First-principles data

crystal; space group; system; method; remark; result
hydroxylated hexagonal La2O3(0001) (10.0 OH nm⁻²); -; reaction OH* + aniline → NHPh* + H2O (surface group's replacement), 1.20 nm² simulation cell; ωB97M-V//r2SCAN+rVV10; not checked against measurements; E_rxn at the most stable site found (separated products vs. separated reactants) 0.29 eV
a-InGaZnO (In:Ga:Zn = 1:3:6); -; "Zn atom (bonded to 4 O; 3.84 Å from the defect) at an O vacancy (charge +2; the missing O was bonded to 1 Ga and 2 Zn; nearest metals Zn at 2.3 Å, Zn at 2.4 Å, Zn at 2.9 Å, Ga at 3.0 Å and Ga at 3.1 Å)"; r2SCAN; "not checked against measurements; a learned potential made the glass; includes a lasting rearrangement of the glass; without the cell's charged background, about 0.2 eV higher per unit of positive charge; with the core hole its sign may differ"; "Zn 1s binding energy shift in the initial-state approximation, relative to the Zn mean in the pristine film 0.03 eV; initial-state chemical shift of the Zn 1s XPS binding energy from the same atom's defect-free value 0.06 eV"
wurtzite GaN; P63mc; interstitial Fe, net spin 5 μB at charge +3 and 4 μB at charge +2; HISS + one-dimensional multiphonon theory with HSE06 coupling; "other routes probably dominate; the repulsion is overstated; depends on where the coupling is taken; such values missed their lab check badly, and real capture can be far faster"; direct multiphonon hole capture cross-section at 300 K, charge state +2 4.2e-23 cm²
2×1-reconstructed 3C-SiC(001) surface, otherwise fully H-terminated; -; "reaction CH3* + H* → CH2* + H2(g) (elimination from an adsorbed fragment; the group's H leaves with the other site's H) at the two atoms of one dimer (Si-CH3 and Si-H), 1.52 nm² simulation cell"; r2SCAN+rVV10; "not checked against measurements; a spin crossing wasn't calculated"; "activation energy 3.53 eV; ΔE‡_rev (adsorbed products) 0.23 eV"
substitutional B on the W site in amorphous W39Si23N38; -; site average; r2SCAN; "not checked against measurements; a learned potential made the glass; some hops differ from the host atom's; only 1 site gave a value; sites were chosen for an easy hop of the host's atom"; "impurity–vacancy binding energy with a neighboring V_W (positive values mean attraction) 0.15 eV; vacancy-hop activation energy relative to W self-diffusion (migration barrier difference minus binding energy) -0.19 eV"
SiH2I adsorbed on Si-terminated NbSi2(10-12) precovered with 6.5 Br per nm²; -; periodic surface cell of 1.53 square nanometres; rev-vdW-DF2; "the surface itself rearranges; the layer rearranges into a higher form than its reference, and a lower one may exist"; "Bader net charge Q_ads 0.03 e; adsorption-induced work function change 0.21 eV; harmonic ν_max of the adsorbate 2180 cm-1"
a-In-Zn-O (cation ratio In:Zn = 1:3); -; "O atom (bonded to 1 In and 3 Zn; 3.15 Å from the defect) at interstitial H (charge +1; as a hydroxyl; nearest metals Zn at 2.4 Å, Zn at 2.5 Å, In at 2.6 Å, In at 2.7 Å and In at 2.7 Å)"; r2SCAN; "not checked against measurements; a learned potential made the glass; without the cell's charged background, about 0.2 eV higher per unit of positive charge; with the core hole its sign may differ"; "O 1s binding energy shift in the initial-state approximation, relative to the O mean in the pristine film -0.05 eV; initial-state chemical shift of the O 1s XPS binding energy from the same atom's defect-free value 0.06 eV"
m-zirconium oxide; -; O self-interstitial adjacent to a Ti-on-Zr substitution, charge +1, C1 symmetry, atom: the defect's O, with 1 O and 3 Zr as neighbours; r2SCAN; -; "Einstein wavenumber ν̃_E in the stiffest direction with the remaining atoms held fixed 699 cm-1; middle principal Einstein frequency of the atom with the rest of the lattice held fixed 481 cm-1; Einstein-oscillator wavenumber ν̃_E for one atom vibrating along its axis of smallest force constant in an otherwise rigid lattice 284 cm-1"